With hybrid DFT (HSE06), we obtain for tetragonal IrGaAl$_{4}$(010) in I4$_{1}$/amd (t$_{film}$ = 8.4 Å) a calculated VBM–CBM gap of 0.00 eV. In experiments on bulk ZrS3 (ZrSe3 type, P21/m), the optical gap is 2.08 eV (single crystal, indirect exciton gap, E perpendicular to b, optical absorption). Calculations on a two-dimensional crystal of monoclinic ZrS$_{3}$ (zirconium trisulfide) in P2$_{1}$/m (layer count 1) with rev-vdW-DF2 yield a calculated VBM–CBM gap of 1.09 eV. Measurements on bulk Np (β, P4/nmm) find a band gap of 0 eV (metallic, no gap). With WC, we obtain for the (100) face of tetragonal Np (neptunium) in P4/nmm (t$_{film}$ = 11.4 Å) a calculated VBM–CBM gap of 0.00 eV. Calculations on orthorhombic Fe$_{2}$NiPt$_{4}$In in Fmmm with hybrid DFT (HSE06) yield a calculated VBM–CBM gap of 0.00 eV. With HSEsol, we obtain for a (110)-cut slab of Cs$_{2}$TlMnCl$_{6}$ (~8 Å thick, indexed on the ordered crystal's axes) a calculated VBM–CBM gap of 1.51 eV. Calculations on monoclinic Co$_{2}$Ni$_{3}$Al$_{2}$(100) in C2/m (t$_{film}$ = 3.7 Å) with HISS yield a calculated VBM–CBM gap of 0.00 eV. With hybrid DFT (HSE06), we obtain for hexagonal Sc$_{2}$Fe$_{3}$Cu(10-10) in P6$_{3}$/mmc (t$_{film}$ = 8.3 Å) a calculated VBM–CBM gap of 0.00 eV. With r2SCAN+D3(BJ), we obtain for Ta8Se3S in I4mm a calculated VBM–CBM gap of 0.00 eV. With DFT-PBEsol, we obtain for a (110)-cut slab of Cs$_{2}$TlVF$_{6}$ (approximately 13 Å thick, with H on the outermost F sites) a calculated VBM–CBM gap of 0.00 eV. Calculations on monoclinic CaBiS$_{2}$Br in C2/m with HSE12s yield a calculated VBM–CBM gap of 2.70 eV. Experiment gives bulk YS (Fm-3m) a band gap of 0 eV (a metal, no gap). Calculations on rock salt yttrium monosulfide(001) (t$_{film}$ = 13.6 Å) with DFT (LDA) yield a calculated VBM–CBM gap of 0.00 eV. With DFT-PBEsol, we obtain for tetragonal ordered Sr$_{0.5}$Ca$_{0.5}$O in I4$_{1}$/amd a calculated VBM–CBM gap of 3.30 eV. Calculations on rhombohedral TiTaNb$_{2}$C$_{3}$ in R3m with DFT (r2SCAN) yield a calculated VBM–CBM gap of 0.00 eV. Calculations on rhombohedral YNi$_{4}$GaAl$_{2}$(10-10) in R-3m (t$_{film}$ = 5.8 Å) with DFT (LDA) yield a calculated VBM–CBM gap of 0.00 eV. With HISS, we obtain for U2Ir2In in P4/mbm a calculated VBM–CBM gap of 0.00 eV. With hybrid DFT (HSE06), we obtain for tetragonal Zr$_{2}$Co$_{2}$Al in P4/mbm a calculated VBM–CBM gap of 0.00 eV. Calculations on a (001)-cut slab of Mg$_{5}$TiIr$_{6}$ (approximately 13 Å thick, {110} in cubic notation, with cadmium replacing the outermost magnesium) with DFT-PBEsol yield a calculated VBM–CBM gap of 0.00 eV. With hybrid DFT (HSE06), we obtain for a two-dimensional crystal of rhombohedral Na$_{2}$TcI$_{6}$ in R-3 (thickness of 2 layers) a calculated VBM–CBM gap of 0.00 eV. With DFT-PBEsol, we obtain for orthorhombic IrPdCoNiSi$_{2}$ in Pmm2 a calculated VBM–CBM gap of 0.00 eV. With hybrid DFT (HSE06), we obtain for niobium gallium carbide MAX phase(11-20) (t$_{film}$ = 7.8 Å) a calculated VBM–CBM gap of 0.00 eV. Calculations on perovskite lanthanum indate with HSE06@PBE yield a calculated VBM–CBM gap of 4.25 eV. Calculations on tetragonal TaPdZn$_{2}$(110) in P4/mmm (t$_{film}$ = 4.1 Å) with hybrid DFT (HSE06) yield a calculated VBM–CBM gap of 0.00 eV. Calculations on monoclinic Rb$_{2}$ZrCl$_{2}$I$_{4}$(001) in C2/m (t$_{film}$ = 12.8 Å) with r2SCAN+rVV10 yield a calculated VBM–CBM gap of 2.33 eV. Calculations on the (101) surface plane of TbTi₂Ga₄ intermetallic in I4/mmm (8.4 Å film) with PBEsol+DMFT (remark: 4f levels left out) yield a calculated VBM–CBM gap of 0.00 eV. Calculations on tetragonal YCuBC(100) in P4/nmm (t$_{film}$ = 3.5 Å) with HISS yield a calculated VBM–CBM gap of 0.00 eV. Measurements on GeSe (orthorhombic, Pnma) find a band gap of 1.16 eV. Calculations on monoclinic GeSe (germanium monoselenide) in C2/m with hybrid DFT (HSE06) yield a calculated VBM–CBM gap of 0.20 eV. With HISS, we obtain for cubic WN$_{2}$ (tungsten dinitride) in Fm-3m a calculated VBM–CBM gap of 0.00 eV. With hybrid DFT (HSE06), we obtain for tetragonal YbAu$_{2}$(110) in I4/mmm (t$_{film}$ = 12.9 Å) a calculated VBM–CBM gap of 0.00 eV. Calculations on tetragonal NbIr$_{5}$Ga$_{4}$ in P4/mmm with r2SCAN+D3(BJ)+SOC yield a calculated VBM–CBM gap of 0.00 eV. Calculations on Ti4AlSiN2 in P-6m2 with hybrid DFT (HSE06) yield a calculated VBM–CBM gap of 0.00 eV. With HSE06+D3, we obtain for monoclinic W$_{2}$MoS$_{4}$Te$_{2}$ in Cm a calculated VBM–CBM gap of 1.32 eV. With hybrid DFT (HSE06), we obtain for orthorhombic Na$_{2}$PtS$_{2}$(010) in Immm (t$_{film}$ = 13.2 Å) a calculated VBM–CBM gap of 1.55 eV.